Simulation summary

A Pb$_{\mathrm{In}}$ center (site 3 of 3) in Ba$_{2}$Ag$_{3}$In$_{4}$Ga (space group C222) (1 out of 12) was studied in DFT-LDA, where its mean density of states in a window of roughly ±0.4 eV centred on E$_{F}$ equals 0.542 states/eV per atom.